According to DFT-r2SCAN, monoclinic LaY₃Ge₂Mo₂O₁₆ (C2) (+3% biaxial strain parallel to (010)) has a longest Ge–neighbour distance in the first coordination sphere of 1.805 Å and a strain perpendicular to the (010) plane of -2.342 %. At the rev-vdW-DF2 level, trigonal TeSe₂ (P3̄m1) shows a formation energy from the elements of -0.02 eV/atom. According to DFT-HSE06, orthorhombic WAs₂ (Cmc2₁) (ε_[001] = -1%, uniaxial) has a DOS near EF (about ±0.2 eV) of 0.118 states/eV per atom. At the DFT-r2SCAN level, tetragonal Cu₂InGaS₄ (I4̄2m) shows a mean atomic volume of 19.8 Å3/atom. According to MACE-MPA-0 (machine-learned potential), orthorhombic NdGaO₃ (Pnma) (+2% biaxial strain parallel to (001)) has a strain energy of 7.486 meV/atom and an average in-plane stress (σxx + σyy)/2 (tensile > 0) of 4.846 GPa. At the SevenNet-0 (machine-learned potential) level, rhombohedral PbZrN₂ (R3̄m) shows a bulk elastic modulus of 152 GPa. At the DFT-HSE06 level, Pb4SnSe3Te2 (I4mm) shows an a of 4.453 Å, a c-axis lattice parameter of 31.52 Å, a ρ of 7.649 g/cc, a mean nearest-neighbour (NN) spacing of 3.010 Å, a minimum distance from Pb to its nearest neighbors of 2.960 Å and a longest Pb–neighbour distance in the first coordination sphere of 3.489 Å. At the MACE-MPA-0 (machine-learned potential) level, La6Sn3N2 (I4/mmm) shows a bulk elastic modulus of 45 GPa.